First-principles data

Bi₂Sb₂SeTe₅ (Cm, #8) / PBE+D3(BJ) / mean interlayer d-spacing 9.950 angstrom